[binary-encounter-Bethe (BEB) theory on G0W0 levels//ωB97X-D3(BJ)] gaseous SiClBr2, name: dibromochlorosilyl radical (remark: not checked against measurements): position of the maximum in the electron ionisation cross-section = 62 eV
[r2SCAN] non-crystalline Ga-Zn oxide of metal composition Ga:Zn = 1:1, Ga atom (bonded to 4 O at 1.78 to 1.89 Å) (the lower in coupling of 2 such), defect-free, quenched sample 4 (remark: such values missed their lab check; a learned potential made the glass): ⁷¹Ga quadrupolar coupling constant C_Q = -18.6 MHz, quadrupolar asymmetry parameter η_Q = 0.71
[HSE06-D3(BJ)//r2SCAN+rVV10 with a ωB97M-V cluster correction] hydrogen-terminated germanium (110) with one Ge-H bond per top-layer atom, etch step (*Ge)(*GeH)2Ge(NH2) + HCl(g) → (*Ge)(*GeH)GeCl(NH2) + *GeH2 (HCl breaking the Ge-Ge chain bond), 1.36 nm² cell (remark: r2SCAN+rVV10 missed its lab check on barriers; a higher saddle may lie on the way): TS energy relative to isolated reactants = 1.53 eV, reverse activation energy = 0.78 eV
[r2SCAN] a-InGaZnO (In:Ga:Zn = 1:2:1), Zn atom (bonded to 4 O; 2.55 Å from the defect) at interstitial H (charge +1; as a hydroxyl; nearest metals Ga at 2.4 Å, Zn at 2.6 Å, Ga at 2.7 Å, Ga at 3.3 Å and In at 3.4 Å) (remark: such values missed their lab check; a learned potential made the glass): C_Q (e²qQ/h) of ⁶⁷Zn = -10.2 MHz, quadrupolar asymmetry parameter η_Q = 0.40
[r2SCAN+rVV10] (Na, Y)-codoped w-ZnO with Na on 16.7% and Y on 16.7% of cation sites, stress-free, one quasi-random Zn32Na8Y8O48 cell: effective coordination number around Zn = 3.9, average bond distance of Zn to its bonded neighbors = 1.976 Å, effective coordination number around Na = 4.0, average bond distance of Na to its bonded neighbors = 2.237 Å, effective coordination number around Y = 4.5, average bond distance of Y to its bonded neighbors = 2.188 Å
[ωB97M-V//ωB97X-D3(BJ)] gas-phase protolysis Hf(N(CH3)2)4 + (CH3)3CNH2 → Hf((CH3)3CNH)(N(CH3)2)3 + HN(CH3)2: transmission coefficient κ (Eckart tunneling, highest TS, 100 °C) = 1.7, transmission coefficient κ (Eckart tunneling, highest TS, 200 °C) = 1.5, transmission coefficient κ (Eckart tunneling, highest TS, 300 °C) = 1.4, transmission coefficient κ (Eckart tunneling, highest TS, 400 °C) = 1.3
[r2SCAN molecular dynamics] O-modified TiN(100) (5.6 O nm⁻² added to the bare surface), recoil ejection of TiO2 from the surface, kick along the outward normal to the group TiO2 as a whole with ligands that it shared with its neighbours, which has 2 Ti-N and 2 O-Ti bonds to the surface and whose Ti lies 1.04 Å below the highest atom, 0.71 nm² cell at 0 K, one trajectory after a recoil of 16.89 eV: vertical displacement of TiO2 at 8.41 fs = 0.520 Å, vertical displacement of TiO2 at 17.26 fs = 1.01 Å, vertical displacement of TiO2 at 28.59 fs = 1.54 Å, vertical displacement of TiO2 at 40.54 fs = 2.01 Å, vertical displacement of TiO2 at 56.41 fs = 2.55 Å, vertical displacement of TiO2 at 73.26 fs = 3.04 Å
[rev-vdW-DF2] (0001) surface of β-Si3N4 bearing 6.0 NH2 and 6.0 NH per square nanometer, band of the bend of NH bonded to two Si (the higher in wavenumber of 2 such; one mode per cell) at the reacting site before the step N-MoF5* + NH3 → N-MoF4(NH2)* + HF (earlier: MoF6 binds at N-H and loses F as HF; one surface proton had also moved), 1.5 nm² cell (remark: such values missed their lab check in r2SCAN+rVV10): harmonic vibrational wavenumber ν̃ = 1202 cm⁻¹
[r2SCAN] RuSi (Pm-3m), in shear on (110) along [001], other stresses relaxed: d(Ru–Si) of the most stretched bond at shear strain γ = 0% = 2.523 Å, d(Ru–Si) of the most stretched bond at shear strain γ = 1.4% = 2.540 Å, d(Ru–Si) of the most stretched bond at shear strain γ = 3.5% = 2.566 Å, d(Ru–Si) of the most stretched bond at shear strain γ = 7% = 2.615 Å, d(Ru–Si) of the most stretched bond at shear strain γ = 10.5% = 2.672 Å
[r2SCAN+rVV10 with HSE06 band edges] wurtzite CdS (P6_3mc, #186), Rh substitutional on Cd (remark: such peaks were too low in GaN): free-to-bound emission peak (radiative electron capture, initial q = +1) = 1.20 eV
[TASK] interstitial H near the interface of amorphous SiO2 on β-Ga2O3(-201), 5.2 Å into the β-Ga2O3 from interface 2, bonded to 1 O at charge +1, bonded to 2 Ga at charge -1 (remark: one site in one model; shallow levels aren't counted; its depth differs with its charge): ground-state charge q at the p-type limit (E_F = VBM) of β-Ga2O3 = 1 e, equilibrium charge state for E_F at E_C of β-Ga2O3 = -1 e
[HSE06] monoclinic HfO2 (P21/c), N on O's site next to Ta on Hf's site, charge +1, spin 1/2, on the O site with 3 Hf at a mean 2.08 Å, about C1 symmetry, nucleus: N with 1 Ta at 2.02 Å and 2 Hf at 2.16 to 2.22 Å, part of the defect and with the most spin (remark: this charge is never the stable one): ¹⁴N A-tensor eigenvalue of smallest magnitude = -17.0 MHz, principal component of A(¹⁴N) with the second-largest magnitude = -17.7 MHz, largest-magnitude principal value of the ¹⁴N hyperfine tensor = 91.7 MHz, core spin-polarisation contribution to the ¹⁴N Fermi contact term = -36.9 MHz
[DD-PBE0 on HSE06 geometries] ZrHfO4 (Pc, #7), F substitutional on O paired with a Ti substitutional on Hf, polar orthorhombic phase, Hf and Zr in alternate (001) planes, charge +2, spin 1/2, on the O site with 1 Hf and 2 Zr at a mean 2.11 Å, about C1 symmetry, nucleus: O with 2 Hf at 2.02 to 2.20 Å and 1 Zr at 2.15 Å, 4.99 Å from the atom with the most spin: isotropic hyperfine interaction with the oxygen-17 nucleus = -2.77 MHz, ¹⁷O anisotropic HFCC A_aniso (A∥ = A_iso + 2A_aniso) = -2.99 MHz, oxygen-17 quadrupole coupling constant (QCC) = 1.65 MHz, spin-up minus spin-down electron count in the atom's Voronoi cell = 0.017 electrons
[PBEsol] O diffusion along the Σ7 (21-30)[0001] symmetric tilt grain boundary in hcp Ru (remark: the same calculation in r2SCAN missed its lab check): barrier to interstitial diffusion of O along [0001] = 0.76 eV, barrier to interstitial diffusion of O along [4-510] = 2.52 eV
[r2SCAN] am-In2O3, In atom (bonded to 5 O; to 4 O without the defect; 3.61 Å from the defect) at interstitial H (charge -1; as a hydroxyl; nearest metals In at 2.6 Å, In at 2.7 Å, In at 2.8 Å, In at 3.5 Å and In at 3.6 Å) (remark: such values missed their lab check, which had only other elements; a learned potential made the glass; the structure isn't a minimum in HSE06; it may ionize in a larger cell; metals trap two of the electrons, and in HSE06 such forms are almost never as stable as charge +1; includes a lasting rearrangement of the glass): indium-115 quadrupolar coupling C_Q = -203 MHz, quadrupolar asymmetry parameter η_Q = 0.85
[r2SCAN+rVV10] a shorted capacitor of wurtzite Al0.67Sc0.33N (0001) on Pt(111) and under Hf-ended HfN(111), 8 cation planes thick, ordered alloy with zigzag chains of the rarer cation, fcc Pt and rock-salt HfN strained to fit the film, abrupt single-domain model, polarized away from the top interface (remark: not checked against measurements): through-thickness electric field in the film (positive along P, negative against it) = 7.7 MV/cm
[r2SCAN] a Si dangling bond (backed by two Ge and one Si) near the interface of HfO2/SiO2 on Si0.75Ge0.25(001) strained to Si, 0.6 Å into the Si0.75Ge0.25 from interface 4, the lower (001) face of Si0.75Ge0.25 against SiO2, total charge +1, reaction: Si-H → H in one of that atom's back bonds (remark: one path at one site in one model; a carrier stays in the bands, so the reacting atoms have another charge; only H's modes are counted; the same calculation in HSE06 missed its lab check): zero-point vibrational energy (ZPVE) correction to the forward barrier height, with H = -0.055 eV, ΔE_ZPE‡ (forward, D) = -0.039 eV, ZPE(transition state) − ZPE(final state) for hydrogen = -0.023 eV, zero-point energy correction to the reverse barrier for deuterium = -0.016 eV, reaction ZPE change, products minus reactants, with ¹H = -0.033 eV, ZPE correction to ΔE_rxn with D in place of H = -0.023 eV
[HSE06] wurtzite GaN (P6_3mc, #186), Be substitutional on Ga paired with a Fe substitutional on Ga, charge 0, spin 3, about C1 symmetry, nucleus: Ga with 4 N at 1.93 to 1.95 Å, 3.16 Å from the atom with the most spin (remark: a state with opposed spins is lower; not HSE06's ground state): ⁶⁹Ga quadrupole coupling constant = 13.3 MHz, electric field gradient asymmetry parameter = 0.23, spin-up minus spin-down electron count in the atom's Voronoi cell = 0.003 electrons, local s-channel spin population (PAW-sphere projection) = -0.004 electrons, site-projected net spin of p character (PAW sphere) = -0.005 electrons, d-projected spin magnetization within the atom's PAW sphere = 0.011 electrons
[r2SCAN+rVV10] ferroelectric Pca2_1 ZrO2(001) film sandwiched between Mo(110) electrodes under short-circuit conditions, 8 cation planes thick, bcc Mo strained to fit the film, abrupt single-domain model, polarization counted from cubic fluorite, with 1/2 O removed for each outermost cation at its top interface (remark: not checked against measurements): difference in electron barrier height averaged over both contacts (upward minus downward polarisation) = -0.16 eV, excess energy of the P↑ state over the P↓ state = 0.09 J/m2, top-electrode voltage at which both polarization states are equally stable (to first order) = -0.09 V
[RPBE//rev-vdW-DF2] adlayer of Me-amd on Al/Ru-terminated RuAl(110), 1.01 nm² cell, Me-amd: N,N'-dimethylacetamidinate (remark: not checked against measurements): Ē_f per adsorbate (θ = 1.0 nm⁻², zero of energy: CH4(g), NH3(g), H2(g)) = 4.84 eV, Ē_f per adsorbate (θ = 2.0 nm⁻², zero of energy: CH4(g), NH3(g), H2(g)) = 4.89 eV, Ē_f per adsorbate (θ = 3.0 nm⁻², zero of energy: CH4(g), NH3(g), H2(g)) = 5.31 eV, Ē_f per adsorbate (θ = 3.9 nm⁻², zero of energy: CH4(g), NH3(g), H2(g)) = 5.86 eV
[r2SCAN] Nb2N (P-31m), Pt migration by the interstitial mechanism: Bader charge on Pt in the most stable configuration = -1.19 e, magnetic moment of the platinum atom in the minimum-energy configuration = 0 μB, ground-state relaxation volume = 18.3 Å³, minimum Pt-Nb distance in the ground state = 2.45 Å, minimum Pt-N distance in the ground state = 2.66 Å
[PBEsol] isolated Ni adatom on Cu(110) under 1.5% biaxial tensile strain (remark: not checked against measurements; the adatom is metastable, as it's lower once it enters or rearranges the surface): E_d (hopping, easiest direction) = 0.358 eV, hopping diffusion barrier along the second easiest direction = 1.708 eV, barrier for replacement of a surface-layer atom by the adatom (exchange process) = 0.387 eV
[DD-RSH-CAM] orthorhombic ZnMgO2 (Pmc2_1, #26), Cl substitutional on O, an ordered alloy, on the 2a site with 2 Mg + 2 Zn neighbours at a mean 1.98 Å (remark: a further charge may be stable; this method missed its lab check): most positive stable charge = 1 e, lowest stable charge state q = 0.00 e
[r2SCAN+rVV10] shorted FeCAP made of (001)-oriented Pca21 ZrO2 and (0001)-oriented, boron-terminated TiB2 electrodes, 8 cation planes thick, AlB2-type TiB2 strained to fit the film, abrupt single-domain model, polarization counted from cubic fluorite (remark: not checked against measurements): film-center-to-bulk ratio of out-of-plane polarization = 116 %
[binary-encounter-Bethe (BEB) theory on Hartree-Fock orbitals with an ωB97M-V threshold] gaseous AlMe2(CH2tBu), name: dimethyl(neopentyl)aluminium (remark: this method missed its lab check): total electron ionization (EI) cross-section maximum = 22.4 Å²
[LAK ΔSCF on r2SCAN geometries] orthorhombic Hf0.5Zr0.5O2 between TiN(111) electrodes with 5.6 more O per nm², O atom (bonded to 2 Hf at 2.02 to 2.15 Å and 1 Zr at 2.03 Å; 3.1 Å from the defect's centre; 4.2 Å into the orthorhombic Hf0.5Zr0.5O2 from the electrode's outer plane that the polarization points away from) at Si on Zr's site (3.2 Å into the orthorhombic Hf0.5Zr0.5O2 from the electrode's outer plane that the polarization points away from) in a stack (remark: atoms' shifts narrowly missed their lab check; one small model of the interface; the oxide has a head-to-head domain wall): O 1s binding energy shift with respect to the same atom without the defect = -0.52 eV
[ωB97M-V/SMD//B3LYP-D4] Si-N bond breaking by H2PO4⁻ (aqueous, SiO_xN_y cluster model Si(OSiH3)(NH2)2-NHSiH3), 3 further explicit waters, etchant at 1 mol/L, associative path (remark: this method missed its lab check): ΔG_PC relative to isolated reactants (T = 25 °C) = -24.9 kJ mol⁻¹
[CCSD(T)//ωB97X-D3(BJ)] gas-phase ion-pair formation e⁻ + GaMePh → GaMe⁺ + Ph⁻ + e⁻ (remark: not checked against measurements): thermodynamic threshold energy at 0 K = 8.65 eV
[r2SCAN+rVV10] OH-terminated α-cristobalite SiO2(101) with 4.9 single Si-OH groups per nm², band of the bend of OH bonded to Mo (mixed with the torsion of OH bonded to Mo; the lower in wavenumber of 2 such; one mode per cell) at the reacting site after the step O-MoCl3(OH)* + H2O → O-MoCl2(OH)2* + HCl (earlier: MoCl5 binds at O-H and loses Cl as HCl, then H2O replaces the grafted group's Cl with OH, releasing HCl), 1.6 nm² cell (remark: the product may have lower forms): contribution of the assigned motion to the band = 72 %
[r2SCAN] non-crystalline In-Zn oxide of metal composition In:Zn = 5:1, O atom (bonded to 3 In; 2.72 Å from the defect) at interstitial H (charge +1; as a hydroxyl; nearest metals In at 2.6 Å, In at 2.6 Å, In at 2.6 Å, In at 2.8 Å and In at 3.4 Å) (remark: such values missed their lab check; a learned potential made the glass): ¹⁷O C_Q = 4.82 MHz, quadrupolar asymmetry parameter η_Q = 0.16
[harmonic transition-state theory on rev-vdW-DF2] dissociation of SiOC(CF3)(CHC(CF3)(O))* into hfac* and Si* on Ir(100), hfac: hexafluoroacetylacetonate (remark: this method missed its lab check on barriers): log10 of the forward rate coefficient in s⁻¹ at 200 °C = 8.6, log10 of the forward rate coefficient in s⁻¹ at 300 °C = 9.4, log10 of the forward rate coefficient in s⁻¹ at 400 °C = 9.9, lg(k_rev/s⁻¹) at 300 °C, site-normalised, unit coverages = 4.6
[r2SCAN+rVV10//rev-vdW-DF2] CH3CHCHC(ads) → CH2CHCHC(ads) + H(ads) on the Rh(100) surface (remark: the same calculation in rev-vdW-DF2 missed its lab check): E_TS − E_IS, with the adsorbed reactant as initial state = 0.54 eV